Simulation summary

formula, space group, theory, result
CaGa5, I4/mmm, r2SCAN meta-GGA, interband ε2 averaged over 800–2500 nm 28
K2HgGeCl6, R3, HSE06 hybrid DFT, computed energy band gap 1.8 eV
Ca3Mn2O6, I4/mmm, r²SCAN+U, electron density-of-states effective mass 2.5 m₀; conduction band effective density of states Nc at 300 K 1e+20 per cm³; energy distance to the next-lowest conduction band with the same spin orientation 0.02 eV; hole eff. mass 2.6 m₀; valence-band density-of-states effective mass 4.7 m₀; NV (300 K) 2.5e+20 per cm³
Ba3TiNb4O15, P4bm, r2SCAN meta-GGA, Ba 5p PDOS per atom integrated over occupied states 5.9; occupied Ba 5p band center relative to the valence band maximum -10.57 eV; Ti 3d PDOS per atom integrated over occupied states 2.0; occupied Ti 3d band center relative to the valence band maximum -2.79 eV; Nb 4d PDOS per atom integrated over occupied states 2.5; occupied Nb 4d band center relative to the valence band maximum -3.69 eV
Ca3Pd2Ag, Cmmm, r2SCAN meta-GGA, hyperbolic spectral bandwidth Δ(ħω) 0.00 eV; interband ε2 averaged over 800–2500 nm 33
Hf2Pt3Au3, R32, r2SCAN meta-GGA, "plasma frequency ωp 3.63 eV; rms band velocity at the Fermi level 4.54 ×10⁵ m/s; resistivity–mean free path product (ρλ) 19.2 ×10⁻¹⁶ Ω m²; ωp,min 3.03 eV; ωp,max 3.89 eV; resistivity scaling figure of merit ρλ for the best axis 16.7 ×10⁻¹⁶ Ω m²"
Np(HF2)F4, C2/m, r²SCAN+rVV10, Np atomic magnetic moment μ(Np) 1.74 μB
La2AcPuO8, P2/m, r2SCAN meta-GGA, computed energy band gap 1.1 eV
Sr2In3Ge, Cm, r2SCAN meta-GGA, λ_dip (reflectance) 690 nm; reflectance at the dip 51 %
Ag4TeS, C2/c, r2SCAN meta-GGA, tellurium electric field gradient (Vzz) 15.6 ×10²¹ V/m²; electric field gradient asymmetry η at the tellurium nucleus 0.65; sulfur electric field gradient (Vzz) -6.84 ×10²¹ V/m²; electric field gradient asymmetry η at the sulfur nucleus 0.42; absolute value of the nuclear quadrupole coupling constant of sulfur 11.5 MHz; position of the highest-frequency peak in the sulfur NQR spectrum 5.90 MHz
LaBi3Mn8O20, Pm, r²SCAN+U, mean atomic volume 12 Å3/atom
Sn2TeI2, R-3m, r²SCAN+rVV10, electron effective mass m* 0.29 m₀
TlPbO(AsO4), C2/c, r2SCAN meta-GGA, electron effective mass m* 1.80 m₀
Sc4Bi2PSe, P2/m, r2SCAN meta-GGA, CIELAB lightness L* 71; CIE 1976 a* coordinate -2; CIE 1976 b* coordinate -3; C* 4
kutnohorite CaMn(CO3)2, -, r²SCAN+U, calcium electric field gradient (Vzz) -1.62 ×10²¹ V/m²; electric field gradient asymmetry η at the calcium nucleus 0.00; absolute value of the nuclear quadrupole coupling constant of calcium 1.59 MHz; position of the highest-frequency peak in the calcium NQR spectrum 0.342 MHz; manganese electric field gradient (Vzz) -0.91 ×10²¹ V/m²; electric field gradient asymmetry η at the manganese nucleus 0.01
ScMgRh4Ga2, P4/mmm, r2SCAN meta-GGA, Sc 3d PDOS per atom integrated over occupied states 1.8; centroid of the occupied Sc 3d PDOS (EF = 0) -2.75 eV; Rh 4d PDOS per atom integrated over occupied states 8.5; centroid of the occupied Rh 4d PDOS (EF = 0) -2.49 eV; Ga 4s PDOS per atom integrated over occupied states 1.2; centroid of the occupied Ga 4s PDOS (EF = 0) -7.19 eV
K2IrBr2Cl4, I4/mmm, r²SCAN+rVV10, enthalpy of formation -1.3 eV/atom
Sr2Mn2SnO8, C2/m, r²SCAN+U, me* along b 0.98 m₀; me*[100] 4.1 m₀
SrSnSe3, Pnma, r²SCAN+rVV10, band gap pressure coefficient -5.5 meV/GPa; computed hydrostatic deformation potential of the gap (dE_g/dlnV) 0.28 eV; computed volume deformation potential of the minimum direct band gap 0.16 eV; B 52.1 GPa
CaY2Sn9, P4/mmm, r2SCAN meta-GGA, 450 nm reflectance 72 %; 550 nm reflectance 76 %; 633 nm reflectance 77 %; 650 nm reflectance 77 %
Tl3Pu2VSe6, C2/m, HSE06 hybrid DFT, computed minimum vertical gap between the valence and conduction bands 0.89 eV
Sr2PaScSb4, P2/m, r²SCAN+rVV10, average Sr Bader charge 1.40 e; average Pa Bader charge 1.70 e; average Sc Bader charge 1.61 e; average Sb Bader charge -1.53 e
Sc4Mg3Ni, P4/mmm, r2SCAN meta-GGA, nickel electric field gradient (Vzz) 0.16 ×10²¹ V/m²; electric field gradient asymmetry η at the nickel nucleus 0.00; absolute value of the nuclear quadrupole coupling constant of nickel 0.634 MHz; position of the highest-frequency peak in the nickel NQR spectrum 0.317 MHz
YCuAl, P-62m, r2SCAN meta-GGA, closest Cu–Al contact distance 2.59 Å; closest Y–Cu contact distance 2.91 Å
La3RhIr, C2/m, r2SCAN meta-GGA, enthalpy of formation -0.7 eV/atom
Ta2FeRh, P4/mmm, r2SCAN meta-GGA, real dielectric function ε1(633 nm) -0.11; imaginary part of the relative permittivity at 633 nm 20
NaSn2(PO4)3, R-3c, r2SCAN meta-GGA, shear elastic modulus 58.9 GPa; elastic modulus (E) 151 GPa; Poisson's ratio (μ) 0.28; crystal density 3.75 g/cc; B 111 GPa; A^U 0.31
SrLa2O4, Pnma, r2SCAN meta-GGA, band gap pressure coefficient -35.6 meV/GPa; computed hydrostatic deformation potential of the gap (dE_g/dlnV) 2.79 eV; B 78.5 GPa
Ba3ReO5Cl2, Cmcm, r2SCAN meta-GGA, rhenium electric field gradient (Vzz) 62.5 ×10²¹ V/m²; electric field gradient asymmetry η at the rhenium nucleus 0.01; absolute value of the nuclear quadrupole coupling constant of rhenium 2934 MHz; position of the highest-frequency peak in the rhenium NQR spectrum 880 MHz
V2(HPO4)3(PO4), P1, r²SCAN+U, mean atomic volume 11 Å3/atom
LiYP4O12, C2/c, r2SCAN meta-GGA, 46 component of the elastic stiffness tensor in Voigt notation 0.2 GPa
Mn3O4F2, P21/c, HSE06 hybrid DFT, computed energy band gap 0.0 eV